Calculated properties

Be<sub>2</sub>TeS (No. 122); r²SCAN; highest n³r normalized by the relative permittivity in the field direction 0.79 pm/V
ScV<sub>2</sub>Pd<sub>9</sub> (No. 123); r2SCAN + spin-orbit coupling; orbital moment of V for c-axis magnetisation 0.002 Bohr magnetons; m<sub>orb</sub>(V) for M ∥ a 0.004 Bohr magnetons
CNAS (Ca<sub>3</sub>Al<sub>3</sub>NbSi<sub>2</sub>O<sub>14</sub>), Ti on the Al site (Ti<sub>Al</sub>), in the growth environment that most promotes this defect; r2SCAN with HSE06 band edges; defect formation energy ΔH<sub>D</sub>,q (q = 0, E<sub>F</sub> = E<sub>V</sub>) 0.89 eV
Fe2MnSi (Fm-3m); r2SCAN + spin-orbit coupling; anisotropy constant K 0.85 MJ/m³; magnetic anisotropy energy (MAE) 0.077 meV per magnetic atom
MgHgSe<sub>2</sub> (No. 160); r2SCAN+rVV10; zz component of the Hg electric-field-gradient tensor in its principal axis system -0.84 ×10²¹ V/m²; Hg quadrupolar asymmetry parameter η<sub>Q</sub> 0.00
K<sub>2</sub>Zn(H<sub>2</sub>P<sub>2</sub>O<sub>7</sub>)<sub>2</sub>·2H<sub>2</sub>O (No. 2), p-type carriers; HSE06 + spin-orbit coupling (remark: The holes are so heavy that they may hop rather than move in bands, which the calculation assumes); Seebeck coefficient (1e+18 cm⁻³ doping, 900 K) 836 uV/K; Seebeck coefficient (1e+19 cm⁻³ doping, 900 K) 638 uV/K; Seebeck coefficient (1e+20 cm⁻³ doping, 900 K) 440 uV/K; Seebeck coefficient (1e+21 cm⁻³ doping, 900 K) 241 uV/K
Mn<sub>2</sub>FeO<sub>4</sub> (No. 15); r2SCAN+U; K<sub>0</sub> 163 GPa
a-Fe<sub>0.75</sub>Ta<sub>0.07</sub>B<sub>0.18</sub>; r²SCAN (remark: a learned potential made the glass; the density missed its lab check); modulus of elasticity 150.267 GPa; mean coordination by solid-angle shells 12.275; mean bond length by solid-angle shells 2.504 Å
HgBeTe2 (No. 8); r2SCAN+rVV10; square root of the per-axis mean-square displacement (MSD) of Hg at 0 K 0.044 Å; square root of the per-axis mean-square displacement (MSD) of Be at 0 K 0.073 Å; square root of the per-axis mean-square displacement (MSD) of Te at 0 K 0.040 Å
BaAu<sub>2</sub>(SO<sub>4</sub>)<sub>4</sub> (No. 12), 300 K; r²SCAN; phonon thermal conductivity in the a direction inside one 100 nm grain 0.59 W m⁻¹ K⁻¹; single-grain lattice thermal conductivity κ<sub>l</sub> (b axis, 100 nm grain) 2.9 W m⁻¹ K⁻¹; c-axis κ<sub>ph</sub> within one 100 nm crystallite 0.96 W m⁻¹ K⁻¹
V2O5 (Cc); r²SCAN; vib. entropy (50 K) 11.2 J/(mol K)
RhPt<sub>6</sub>Au (No. 123); r2SCAN + spin-orbit coupling; orbital moment of Rh for c-axis magnetisation -0.016 Bohr magnetons; orbital moment of Au for c-axis magnetisation -0.003 Bohr magnetons; μ<sub>orb</sub> of Rh (spins ∥ [110]) 0.028 Bohr magnetons; μ<sub>orb</sub> of Au (spins ∥ [110]) -0.002 Bohr magnetons
NaTcH2Cl8 (C2/m); r²SCAN; Curie temperature 79 K; total magnon bandwidth W<sub>mag</sub> 92 meV; magnon stiffness 71 meV Å²; A<sub>exch</sub> 0.21 pJ/m
La<sub>4</sub>Mg<sub>3</sub>Al (No. 123); r²SCAN; mean atomic volume 30.5 Å3/atom
Sr<sub>2</sub>AuAs<sub>2</sub> (No. 12); r2SCAN+rVV10; zz component of the Au electric-field-gradient tensor in its principal axis system 44.5 ×10²¹ V/m²; Au quadrupolar asymmetry parameter η<sub>Q</sub> 0.25; Au quadrupolar coupling constant C<sub>Q</sub> (absolute value) 589 MHz; highest Au NQR frequency 297 MHz
MgBeTe<sub>2</sub> (No. 122); r2SCAN+rVV10 and r2SCAN; hole effective mass including the polaron correction 0.71 m0